Calculated properties

AgV4S8(001) slab [I-4m2, tetragonal], 9.6 Å thin film by MACE-MPA-0 (machine-learned potential) => specific surface energy 0.12 J/m²
GaIrRuV(110) slab [F-43m, cubic], 6.4 Å thin film by BEEF-vdW (remark: doubtful: it includes the strain energy of another functional's geometry) => specific surface energy 1.88 J/m²
Hf3P(010) slab [Cmcm, orthorhombic], 5.1 Å thin film by HSE06 (remark: doubtful: it includes the strain energy of another functional's geometry) => specific surface energy 2.02 J/m²
SrIrNiZn [R3m], (11-20) surface, 4.2 Å film by HSE06 (remark: doubtful: it includes the strain energy of another functional's geometry) => specific surface energy 1.20 J/m²
CdMgO2(001) slab [Pmmn, orthorhombic], 12.8 Å thin film by r²SCAN+rVV10 => specific surface energy 1.57 J/m²
bcc sodium(111) slab, 19.3 Å thin film by WC (remark: doubtful: it includes the strain energy of another functional's geometry) => specific surface energy 0.27 J/m² [experiment: Na (bcc, Im-3m): mean surface energy = 0.273 J/m² (polycrystal, ultrasonic measurement)]
Al3BNP3(010) slab [Cm, monoclinic], 5.2 Å thin film by HSE06 => specific surface energy 0.80 J/m²
NiPt5GeSi2(010) slab [Amm2, orthorhombic], 17.3 Å thin film by PBEsol => specific surface energy 1.79 J/m²
Ni2YGe(10-10) slab [P63/mmc, hexagonal], 3.5 Å thin film by r2SCAN => specific surface energy 1.98 J/m²
AgMgSr(100) slab [P4/nmm, tetragonal], 9.1 Å thin film by PBEsol => specific surface energy 0.66 J/m²
Co5Si(101) slab [P4/mmm, tetragonal], 5.0 Å thin film by PET-OMat-S (machine-learned potential) => specific surface energy 2.29 J/m²
Ga3NiBa(100) slab [I4mm, tetragonal], 11.0 Å thin film by r2SCAN => specific surface energy 0.83 J/m²
Pd8InGa2 [Immm], (001) surface, 6.1 Å film by HSEsol (remark: doubtful: it includes the strain energy of another functional's geometry) => specific surface energy 1.64 J/m²
MgHfO3 [R-3], (10-11) surface, 13.1 Å film by SevenNet-l3i5 (machine-learned potential) => specific surface energy 1.39 J/m²
Ti3Zn2Ga [Cmmm], (100) surface, 5.9 Å film by r2SCAN => specific surface energy 1.84 J/m²
Au2Sb [P63/mmc], (11-20) surface, 10.4 Å film by HSE12s (remark: doubtful: it includes the strain energy of another functional's geometry) => specific surface energy 0.73 J/m²
Zn4Ca3(010) slab [Immm, orthorhombic], 4.4 Å thin film by r²SCAN+rVV10 => specific surface energy 0.91 J/m²
GaInNSb(100) slab [Pmn21, orthorhombic], 9.6 Å thin film by HSE06 (remark: doubtful: it includes the strain energy of another functional's geometry) => specific surface energy 0.22 J/m²
Al3CuAg(110) slab [I4mm, tetragonal], 5.9 Å thin film by EAM (force field) => specific surface energy 1.11 J/m²
La4Sr(110) slab [I4/mmm, tetragonal], 7.8 Å thin film by PET-OMat-S (machine-learned potential) => specific surface energy 0.49 J/m²
Y3C(11-20) slab [R-3m, rhombohedral], 3.5 Å thin film by optB88-vdW (remark: doubtful: it includes the strain energy of another functional's geometry) => specific surface energy 1.14 J/m²
CuAu5(10-10) slab [P-62m, hexagonal], 8.5 Å thin film by PBEsol => specific surface energy 1.27 J/m²
InCuAgAu(11-20) slab [P3m1, trigonal], 4.5 Å thin film by SOGGA (remark: doubtful: it includes the strain energy of another functional's geometry) => specific surface energy 1.03 J/m²
GaRb4I5(100) slab [I4, tetragonal], 22.5 Å thin film by rev-vdW-DF2 (remark: doubtful: it includes the strain energy of another functional's geometry) => specific surface energy 0.18 J/m²
RbAgC2 [P4/mmm], (110) surface, 12.6 Å film by PET-OMat-S (machine-learned potential) => specific surface energy 0.09 J/m²
Sc5MoN6 [C2/m], (010) surface, 9.3 Å film by rev-vdW-DF2 (remark: doubtful: it includes the strain energy of another functional's geometry) => specific surface energy 2.81 J/m²
Pt8Cr2V(001) slab [Immm, orthorhombic], 11.5 Å thin film by PBEsol => specific surface energy 2.32 J/m²
Y2CuAl3 [P3m1], (11-20) surface, 4.4 Å film by r2SCAN => specific surface energy 1.38 J/m²
GaIrSc(100) slab [Pnma, orthorhombic], 12.6 Å thin film by HSE06 (remark: doubtful: it includes the strain energy of another functional's geometry) => specific surface energy 1.60 J/m²
CaPtCuGa2 [P4/nmm], (100) surface, 4.3 Å film by PET-OMat-S (machine-learned potential) => specific surface energy 0.84 J/m²
chalcopyrite zinc germanium nitride(110) slab, 4.8 Å thin film by SOGGA (remark: doubtful: it includes the strain energy of another functional's geometry) => specific surface energy 1.93 J/m²
Ru3Ti5(110) slab [P4/mmm, tetragonal], 4.3 Å thin film by PET-MAD-S 1.6 (machine-learned potential) => specific surface energy 2.34 J/m²